Calculated properties

* gaseous NH2Br⁻, doublet, in loosely held pieces, anion of: bromoamine: ωB97X-D3(BJ) zero-point energy 0.563 eV
* wurtzite AlN alloyed with La at 25% of cation sites, with La filling contiguous (0001) planes in turn, stress-free conditions, Al$_{36}$La$_{12}$N$_{48}$ computational cell, concerted polarization reversal of the whole cell via the layered hexagonal geometry: GGA-PBEsol (remark: not checked against measurements) energy of the reversed state relative to the start, with the dopants left in place 0.8 meV per formula unit, spontaneous polarization (half the charge switched along c) 111.8 μC/cm²
* C_N in the TiN(001)/m-HfO$_{2}$(010)/TiN(001) stack with 3.7 excess O per nm², electrode plane in contact with the oxide, interface 1, first shell of 5 Ti, defect coverage 9.4×10¹³ cm⁻²: GGA-PBEsol (remark: one site in one model) Bader charge of the C atom -1.62 e
* α-Al2O3 [R-3c], Be on Al's site, in its lowest form at each charge: r2SCAN meta-GGA (remark: not checked against measurements) relaxation volume (charge +1, Fermi level at the valence band top) 1.2 Å³, relaxation volume (charge +1, Fermi level at the conduction band bottom) 9.1 Å³
* α-quartz SiO$_{2}$, H–Hf complex ($\mathrm{H_{i}}$–$\mathrm{Hf_{Si}}$), charge -1, C1 symmetry, local vibrational mode: the highest of 4, mainly a stretch of Hf-H: PBEsol at r2SCAN's lattice harmonic wavenumber (72-site cell, one k-point) 1599 cm-1
* low-density non-crystalline InGaZnO$_{4}$ (mass density 4.75 g/cm³), Ga atom (bonded to 4 O; 3.79 Å from the defect) at interstitial H (charge +1; as a hydroxyl; nearest metals Ga at 2.4 Å, Ga at 2.6 Å, Zn at 2.7 Å, Zn at 2.9 Å and In at 3.2 Å): HSE06 on r2SCAN geometries (remark: such values missed their lab check; a learned potential made the glass; the sign means little, as η is near 1) quadrupole coupling C_Q of ⁷¹Ga 18.4 MHz
* gaseous Zn(dmae)2, name: bis(2-dimethylaminoethoxo)zinc: ωB97X-D3(BJ) zero-point energy 7.929 eV
* gaseous WO2H(OiPr), name: hydrido(isopropoxo)dioxotungsten: ωB97M-V//ωB97X-D3(BJ) W 5d share of the extra electron's orbital in the relaxed anion 68 %, O 2p share of the extra electron's orbital in the relaxed anion 17 %, W 6s share of the extra electron's orbital in the relaxed anion 5 %, root-mean-square radius of the extra electron's orbital in the relaxed anion 1.5 Å
* single manganese adatom on suspended monolayer WSe$_{2}$ (1H polytype) without defects, activated state for permeation through the membrane: r2SCAN+rVV10 deformation energy of the sheet 4.11 eV
* Si$_{36}$N$_{22}$C$_{28}$H$_{54}$ model of a-SiCN:H at 39 at% H, one Ne atom, bottleneck in one cell, ring of 12 Si + 5 C + 7 N, center 1.75 Å from the closest atom of the pristine glass, closest contact d(Ne–H) = 2.01 Å: r2SCAN on r2SCAN+rVV10 geometries (remark: not checked against measurements; the glass is a bond-switching model) barrier to permeation (highest point of the easiest path through the glass, relative to the free gas) 0.76 eV, barrier to diffusion (highest point of the easiest path through the glass, relative to the lowest site) 0.81 eV
* two H trapped at one O vacancy in amorphous Ga–Zn–O with an Ga:Zn cation ratio of 1:5, site-averaged value: HISS + transition-state theory with r2SCAN prefactors (remark: a learned potential made the glass; not checked against measurements) log10 of the lowest-barrier hop's rate per second (charge 0, from two H on metals to H2, at 100 °C) -14.4, log10 of the lowest-barrier hop's rate per second (charge 0, from two H on metals to H2, at 250 °C) -6.4, log10 of the lowest-barrier hop's rate per second (charge 0, from two H on metals to H2, at 400 °C) -1.9
* amorphous SiO2 with one OH group to six Si (modelled as Si36O75H6), reaction Si-OH + H2 → Si-H + H2O of one molecule with one Si-OH bond, at one 1.6 Å bond picked for a low product, with the attacked Si bonded to 4 O, and the leaving O to 1 H and 1 Si at an angle of 118° to the bond, with the molecule beside it, before it reacts: r2SCAN+rVV10 (remark: the glass is a bond-switching model) Bader charge of the attacked Si 3.27 e, Bader charge of the leaving O -1.47 e, Bader charge of the molecule's attacking H 0.00 e, Bader charge of the transferred H 0.00 e
* Zn$_{0.67}$Mg$_{0.33}$O (wurtzite), Ca content 4.17% of cation sites, no applied stress, one SQS realization with cell contents Zn$_{30}$Mg$_{16}$Ca$_{2}$O$_{48}$: HSE06 hybrid DFT (remark: the same calculation in r2SCAN+rVV10 missed its lab check) optical permittivity perpendicular to c 3.31, optical permittivity along c 3.36
* TaN [P$\bar{6}$m2], free-standing 1.27 nm thick (10-10) film, [0001] transport at 300 K, 10 atomic planes, top and bottom surfaces differ, upper one terminated by Ta: PBEsol + non-self-consistent spin-orbit coupling on rescaled r2SCAN geometries (remark: not checked against measurements; a slightly lower magnetic state may exist) ballistic conductance per width 5.96 G₀/nm, ballistic conductance per cross-sectional area 0.365 ×10¹⁵ S/m², ratio to the bulk's ballistic conductance per area 24.5, ratio to the bulk's conductivity (at the same constant relaxation time) 18.2
* gaseous AsMe2(SMe): PBE0-D3(BJ) As-C distance (centre to ligand) 1.964 Å, As-S distance (centre to ligand) 2.239 Å, intrinsic atomic orbital charge on the central As 0.52 e, Bader charge on the central As 0.89 e
* bare Ir(111), C atom (in C6H5CoO; bonded to H, 2 C and Co; one of 5 alike) of the adsorbed product of the step CoCp(CO)2 → Co(C5H5)(CO)* + CO*, coverage 0.98 per nm²: r2SCAN on r2SCAN+rVV10 geometries (remark: the product may have lower forms) Bader charge of C (ground state) -0.07 e, Bader charge of C (with the core hole, counting its charge) -1.25 e, adsorbate's gain of Bader electrons with the core hole (which overstates the charge transfer) 0.82, range of the initial-state C 1s shifts over the like atoms (highest less lowest) 0.19 eV